trigonal CaI2(0001)/β-ThCl4(100) interface; r²SCAN+rVV10; work of separation: 0.11 J/m²; shortest distance across: 3.87 Å; interface dipole: 0.06 eV